| formula | symmetry | case | theory | remark | result |
|---|---|---|---|---|---|
| O$_{3}$ adsorbed on the Cu(111) surface | - | - | detailed balance with unit sticking on RPBE//rev-vdW-DF2 | the same calculation in rev-vdW-DF2 missed its lab check on binding energies; some starts fell apart, so it may be short-lived | base-10 logarithm of the desorption rate constant in s⁻¹ at 200 °C 1.2; base-10 logarithm of the desorption rate constant in s⁻¹ at 300 °C 3.9; base-10 logarithm of the desorption rate constant in s⁻¹ at 400 °C 5.7 |
| TaN | P-6m2, no. 187 | isolated [0001] nanowire with a diameter of 0.62 nm, made, 8-atom Ta$_{4}$N$_{4}$ repeat unit, axial transport at 300 K | PBEsol on rescaled r²SCAN geometries | not checked against measurements; partly reconstructed from the ideal cut | ballistic electrical conductance for a chemical potential shift of -0.2 eV 2.03 G₀; ballistic electrical conductance for a chemical potential shift of -0.1 eV 2.87 G₀; ballistic electrical conductance for a chemical potential shift of +0.1 eV 2.24 G₀; ballistic electrical conductance for a chemical potential shift of +0.2 eV 4.08 G₀ |
| CFClI⁻ formation by electron attachment to gas-phase CHFClI with loss of a neutral hydrogen atom | - | - | ωB97M-V//ωB97X-D3(BJ) | not checked against measurements | thermochemical threshold E$_{th}$(0 K) 1.75 eV |
| tetragonal (P42/nmc) HfO2 with La on 6.25% of the cation sites, Gd on 6.25% of the cation sites and compensating vacancies on 3.12% of the O sites | - | stress-free, one quasi-random Hf28La2Gd2O62 cell | PBEsol | not checked against measurements; the tetragonal cell is distorted, and is tetragonal only on average | mean electronic dielectric constant 5.08 |
| amorphous In2O3 | - | In atom (bonded to 5 O; 3.59 Å from the defect) at an O vacancy (charge +2; the missing O was bonded to 4 In; nearest metals In at 2.2 Å, In at 2.3 Å, In at 2.3 Å, In at 2.7 Å and In at 3.6 Å) | r²SCAN | such values missed their lab check, which had only other elements; a learned potential made the glass; includes a lasting rearrangement of the glass | QCC C_Q for In-115 -198 MHz; η (EFG) 0.32 |
| the gas-phase dissociation SiCl3(NEtMe) → SiCl2(NEtMe) + Cl | - | - | ωB97M-V//ωB97X-D3(BJ) | not checked against measurements | 0 K bond dissociation energy 4.81 eV |
| amorphous InGaZnO_x (In/Ga/Zn molar ratio 5/1/3) | - | O atom (neighbours Ga at 1.84 Å (which has 4 O), Ga at 1.91 Å (3 O), In at 2.16 Å (6 O); 3.09 Å from the defect) at an O vacancy (charge 0; the missing O was bonded to 2 In, 1 Ga and 1 Zn; nearest metals Ga at 1.7 Å, Zn at 1.7 Å, In at 2.5 Å, In at 3.0 Å and Ga at 3.5 Å) | LAK ΔSCF on r²SCAN geometries | not checked against measurements; a learned potential made the glass | O 1s core-level binding energy shift relative to the O average in the defect-free film -0.22 eV |
| the gas-phase dissociative electron attachment e⁻ + Sn(OH)(OiPr) → Sn(OH)⁻ + OiPr | - | - | PBE0-D3(BJ)//ωB97X-D3(BJ) | not checked against measurements | thermochemical threshold E$_{th}$(0 K) 2.54 eV |
| a-InGaZnO$_{4}$ obtained at a quenching rate of 3 K ps⁻¹ | - | O atom (bonded to 1 In and 2 Ga; 2.69 Å from the defect) at an O vacancy holding one H (charge +1; as H on metal; the missing O was bonded to 2 In and 1 Zn; nearest metals Zn at 2.1 Å, In at 2.1 Å, In at 2.1 Å, Ga at 3.0 Å and Zn at 3.5 Å) | r²SCAN | not checked against measurements; a learned potential made the glass; without the cell's charged background, about 0.2 eV higher per unit of positive charge; with the core hole its sign may differ | initial-state O 1s core-level binding energy shift relative to the O average in the defect-free film -0.06 eV; ΔE$_{B}$(O 1s, initial state) with respect to the same site in the defect-free cell 0.02 eV |
| IrF$_{2}$⁻ formation by electron attachment to gas-phase IrHF$_{2}$ with loss of a neutral hydrogen atom | - | - | PBE0-D3(BJ)//ωB97X-D3(BJ) | not checked against measurements | thermochemical threshold E$_{th}$(0 K) 0.17 eV |
| single Al adatom on monolayer h-BN | - | unreacted adsorbed state | r²SCAN+rVV10 | this method missed its lab check | adatom adsorption energy vs. free atom, sign chosen so that positive means bound 0.30 eV |
| alpha-quartz SiO$_{2}$ | P3$_{2}$21, no. 154 | N atom occupying an O lattice site neighboring a B atom occupying a Si lattice site, charge -1, spin 1/2, about C1 symmetry, nucleus: B with 3 O at 1.47 Å and 1 N at 1.53 Å, part of the defect, 1.53 Å from the atom with the most spin | HSE06 | - | ¹¹B quadrupolar coupling constant C$_{Q}$ -0.60 MHz; quadrupole asymmetry parameter 0.31; net spin within the atom's Voronoi cell -0.004 electrons; net s-electron spin within the atom's projector augmented-wave sphere -0.005 electrons; atomic p spin population ρ$_{p}$ (PAW sphere) -0.013 electrons |